First-principles data

| Formula | System | Theory | Remark | Lower limit of log10 of the uptake rate on Mo(110) over that on bare Al2O3 (400 °C) | Lower limit of log10 of the uptake rate on Mo(110) over that on bare Al2O3 (550 °C) | Upper limit of log10 of the uptake rate on Mo(110) over that on bare Al2O3 (400 °C) | Upper limit of log10 of the uptake rate on Mo(110) over that on bare Al2O3 (550 °C) |
|---|---|---|---|---|---|---|---|
| bare Mo(110) versus bare amorphous Al2O3 | initial uptake of MoCl5 after the inhibitor aniline (100 Pa; a full layer wherever it stays), precursor at 10 Pa | transition-state theory on r2SCAN+rVV10 (no better than guessing on published processes) | this method missed its lab check on sticking probabilities; first steps on ideal surfaces, not a film's selectivity; one patch of a glass that a learned potential made; the limits are for a further step that takes 1 s or no time; this approach missed its lab check on selectivity; uptake on bare Al2O3 may be too high | -1.8 | -2.3 | 0.0 | 0.0 |